DFT results

Within RS-DDH, TlInF6 in R-3 (on the lattice of TlGaF6) is found to have a theoretical smallest direct gap of 6.525 eV.

MgAg2F8 in I422 was studied in LDA, where its theoretical smallest direct gap equals 0.829 eV.

Within LDA, LiGaSe2 in Ibam is found to have a theoretical smallest direct gap of 2.155 eV. In the lab, LiGaSe2 (Pna21) shows a band gap of 3.34 eV (single crystal, 298 K).

Within LDA, C4H6I2N2Zn in Cmcm (8 GPa) is found to have a theoretical smallest direct gap of 2.773 eV.

PN2Br5 in P1 was studied in DD-RSH-CAM, where its theoretical smallest direct gap equals 3.616 eV.

Within GGA-PBEsol, SrCuTeF in P4/nmm is found to have a theoretical smallest direct gap of 1.404 eV.

BeCaO2 in I-42d was studied in HSE, where its theoretical smallest direct gap equals 6.705 eV, its arithmetic mean of the Voigt and Reuss shear moduli equals 47.41 GPa, its Hill-averaged Young's modulus equals 127.4 GPa, its elastic stiffness c11 equals 308.8 GPa, its elastic stiffness c12 equals 97.25 GPa and its elastic stiffness c13 equals 103.9 GPa.

In3Al3S2Te4 in Cm (constrained to the In3Ga3S2Te4 lattice) was studied in r2SCAN+D3(BJ), where its theoretical smallest direct gap equals 1.583 eV.

Within r2SCAN0, Cu6V2S4TeSe3 in Cm (+1% biaxial strain in the (001) plane, other dimensions held) is found to have a theoretical smallest direct gap of 2.643 eV.

monoclinic benzene (C6H6) (1.5 GPa) was studied in mBEEF, where its theoretical smallest direct gap equals 4.655 eV.

Within HSE, RbKCu2C4 in P-4m2 (at 2 GPa) is found to have a theoretical smallest direct gap of 3.060 eV.

C4H4As8 in P21/c (at 16 GPa) was studied in HSE (remark: doubtful: the k-points may have missed a band edge, or a crossing of bands), where its theoretical smallest direct gap equals 0.362 eV.

ScTaO4 in P2_1 was studied in GW (G0W0@PBE), where its theoretical smallest direct gap equals 4.656 eV.

cubic vacancy-ordered double perovskite Rb2TeI6 was studied in GGA-PBEsol, where its theoretical smallest direct gap equals 1.478 eV.

Rb3SbSeTe3 in R3m was studied in DD-PBE0, where its theoretical smallest direct gap equals 1.822 eV.

Within r2SCAN0, Sc2Se2Te in Immm (+1% biaxial strain in the (001) plane) is found to have a theoretical smallest direct gap of 3.024 eV.